{"compound": "thermal atomic layer deposition of TiN from Ti(CH₃)Cl₃, followed by H₂ and then NH₃, on the mixed N/Ti-terminated TiN(100) surface", "system": "doses: 10 Pa for 2 s then 100 Pa for 10 s then 100 Pa for 10 s, with 5 s purges", "method": "a mean-field microkinetic model on RPBE//rev-vdW-DF2 (worse than guessing on published processes)", "remark": "this model missed its lab check; the model lacks some of a nitride's states, so a lack of growth may be false; growth from the precursor alone may be false; the model has no sink for the precursor's carbon, so any that stays limits growth; no growth of TiN; that may be false, as this functional puts deposition too far uphill", "net per-cycle N growth at 100 °C [atoms/nm²]": 0.00, "net per-cycle Ti growth at 100 °C [atoms/nm²]": 0.00}